## adsorbed H atom on the bare (100) surface of TiN, adsorbate surface density 0.86 × 10¹⁸ m⁻²
RPBE results
shortest H-Ti bond length between adsorbate and surface: 1.78 angstrom

## C2H6/r-TiO2(110) (clean), undissociated, 0.87 molecules/nm²
r2SCAN+rVV10 results
shortest H-Ti bond length between adsorbate and surface: 2.44 angstrom
maximum change in C–H bond length upon adsorption: 0.008 angstrom
largest change in C-C bond length on adsorption: 0.001 angstrom

## SiH3(NMe2) adsorbed on bare C54-TiSi2(001), coverage 0.64 per nm², intact
optB88-vdW results
remark: the slab relaxes otherwise than in r2SCAN+rVV10; the thin slab distorts; the surface is metastable, as it has a lower form
shortest H-Ti bond length between adsorbate and surface: 1.82 angstrom